DFT results

Crystal, System, Functional, Remark, Initial-state ΔBE(O 1s) vs. the O mean in the defect-free film [eV], Initial-state O 1s core-level binding energy shift relative to the same atom in the defect-free structure [eV]
low-density non-crystalline InGaZnO4 (mass density 5.24 g/cm³), "O atom (bonded to 2 Ga and 1 Zn; 2.80 Å from the defect) at an O vacancy (charge +2; the missing O was bonded to 2 In and 1 Zn; nearest metals In at 2.0 Å, In at 2.1 Å, Zn at 2.3 Å, Ga at 3.1 Å and Zn at 3.2 Å)", DFT (r2SCAN), "not checked against measurements; a learned potential made the glass; includes a lasting rearrangement of the glass; without the cell's charged background, about 0.2 eV higher per unit of positive charge; with the core hole its sign may differ", 0.34, 0.60